Simulation summary

At the DFT-HSE06 level, N on Si's site next to Zn on Si's site in diamond cubic Si (Fd-3m) (charge 0, spin 1/2, about Cs symmetry, nucleus: Si with 4 Si at 2.36 to 2.38 Å, 2.36 Å from the atom with the most spin, mean of 2 alike) (remark: the isotropic part lacks core polarization) shows an isotropic ²⁹Si hyperfine coupling a of -12.9 MHz and an axial ²⁹Si hyperfine coupling b (A∥ = a + 2b) of -6.11 MHz.